Simulation summary

We ran PBEsol on r2SCAN+rVV10 geometries on an unsupported (101) thin film of I41/amd anatase TiO2 with a thickness of 6 metal-atom layers (2×1 cell, bare, doped with 1 La for Ti and 1 interstitial H per 39 Å² cell, dopants in the outermost cation layer) (remark: the same calculation in r2SCAN+rVV10 missed its lab check) and found that its E_seg vs. slab center (negative favors segregation) is -1.231 eV per La.
When a slab model of the orthorhombic Pca21 Hf0.5Zr0.5O2 (001) surface (free-standing, 6 cation layers) (polar axis c, Hf and Zr in alternate planes, 1×2 cell, with 2 × (OH⁻ added on the positive face and H⁺ added on the negative face), doped with 2 La for Hf and 1 O vacancy per 53 Å² cell, dopants in the outermost cation layer at the polarization's positive face) is calculated with PBEsol on r2SCAN+rVV10 geometries (remark: the same calculation in r2SCAN+rVV10 missed its lab check; includes a lasting rearrangement of the host; includes a rearrangement of a face with the dopants in the middle), the E_seg vs. slab center (negative favors segregation) is -0.769 eV per La.
We ran LDA on r2SCAN+rVV10 geometries on a slab model of the orthorhombic Pca21 HfO2 (111) surface (free-standing, 6 cation layers) (polar axis c, with 1 × (OH⁻ added on the positive face and H⁺ added on the negative face), doped with 1 La for Hf and 1 interstitial H per 45 Å² cell, dopants in the outermost cation layer at the polarization's positive face) (remark: the same calculation in r2SCAN+rVV10 missed its lab check; includes a lasting rearrangement of the host) and found that its E_seg vs. slab center (negative favors segregation) is -2.740 eV per La.
We ran PBEsol on r2SCAN+rVV10 geometries on a free-standing (101) film of 6 cation layers cut from tetragonal (P42/nmc) ZrO2 (indexed on a 3.6 × 3.6 × 5.2 Å cell, 1×2 cell, bare, doped with 2 La for Zr and 1 O vacancy per 91 Å² cell, dopants in the second cation layer) (remark: the same calculation in r2SCAN+rVV10 missed its lab check; the doped film is only metastable with the dopants in the middle) and found that its E_seg vs. slab center (negative favors segregation) is -0.646 eV per La.